Computed values

We ran transition-state theory on r²SCAN+rVV10 on the reaction Hf(NMe2)4 → HfC8H24N4(H)* (in which the surface's O-H bond parts, with what it took from the surface in brackets; Hf(NMe2)4 = tetrakis(dimethylamido)hafnium) at a full inhibitor layer of (dimethylamino)dimethyl(3,3,3-trifluoropropyl)silane (bound by SiMe2(C2H4CF3)(NMe2) + H* → SiC5H10F3* + C2H7N; 1.7 per nm²) on amorphous HfO2 with 6.7 OH/nm² (10 Pa gas pressure, 1.19 nm² cell) (remark: not checked against measurements; a product has no bond to the surface, and might desorb; one patch of a glass that a learned potential made; the product can fall back, so it assumes a further step that takes 1 s; with estimated vibrations) and found that its log10 of the net rate per site in s⁻¹, ignoring competing reactions (150 °C) is -19.1, its log10 of the net rate per site in s⁻¹, ignoring competing reactions (250 °C) is -19.4 and its log10 of the net rate per site in s⁻¹, ignoring competing reactions (350 °C) is -19.6.

We ran rev-vdW-DF2//r²SCAN+rVV10 on the reaction Hf(MeCp)2Me2 → HfC7H10* + C6H7* + CH3* (in which further bonds part too; Hf(MeCp)2Me2 = dimethylbis(methylcyclopentadienyl)hafnium) on clean Ru(0001) (supercell area of 1.57 nm²) (remark: r2SCAN+rVV10 missed its lab check on barriers; a higher saddle may lie on the way; a lower path may exist; other bonds change too; the adsorbed molecule has a nearly broken bond; the saddle may be that of another motion) and found that its activation barrier (from the adsorbed state) is 0.07 eV.

We ran r²SCAN+rVV10 on the reaction [C4H9S]* + GaCl3 → Cl* + [C4H9S]GaCl2 at a full inhibitor layer of butanethiol (bound by BuSH → C4H9S* + ½ H2; 5.6 per nm²) on clean TiN(100) (supercell area of 1.78 nm²) (remark: not checked against measurements; other bonds change too; the reference layer relaxed to a lower form) and found that its reaction energy (from the separated reactants to the separated products) is 0.85 eV.

When the reaction O-H* + Hf(NEtMe)4 → O-Hf(NEtMe)3* + HNEtMe (Hf(NEtMe)4 = tetrakis(ethylmethylamido)hafnium) on dehydrated a-SiO2 (1.4 free OH nm⁻², strained and exposed Si) (10 Pa gas pressure, 1.45 nm² cell) is calculated with transition-state theory on HSE06-D3(BJ)//r²SCAN+rVV10 (remark: r2SCAN+rVV10 missed its lab check on sticking probabilities; no saddle was found; one patch of a glass that a learned potential made; the path is probably at a poor site; the slab has a lower form), the log10 of the net rate per site in s⁻¹, ignoring competing reactions (150 °C) is -0.4, the log10 of the net rate per site in s⁻¹, ignoring competing reactions (250 °C) is 2.8, the log10 of the net rate per site in s⁻¹, ignoring competing reactions (350 °C) is 4.0 and the log10 of the net rate per site in s⁻¹, ignoring competing reactions (450 °C) is 4.0.

When tetrakis(dimethylamido)hafnium adsorbed on a full inhibitor layer of (tert-butyl)(dimethylamino)dimethylsilane (bound by SiMe2(tBu)(NMe2) → SiC8H20N* + ½ H2; 2.0 per nm²), less one molecule per cell, on clean W(110) (supercell area of 1.48 nm²) is calculated with rev-vdW-DF2//r²SCAN+rVV10 (remark: not checked against measurements), the molecular adsorption energy (negative if bound) is -0.71 eV.

We ran r²SCAN+rVV10 on the reaction MoCl5 → MoCl4* + Cl* at a full inhibitor layer of butanethiol (bound by BuSH → C4H9S* + ½ H2; 5.9 per nm²), less one molecule per cell, on clean Cu(100) (supercell area of 1.01 nm²) (remark: an inhibitor lifts off the surface, over an unknown barrier; includes a rearrangement of the surface; the inhibitors move aside, over an unknown barrier; the reference layer relaxed to a lower form) and found that its reacting Mo-Cl distance at the transition state is 4.03 Å, its reacting Mo-Cu distance at the transition state is 4.42 Å and its reacting Cl-Cu distance at the transition state is 2.97 Å.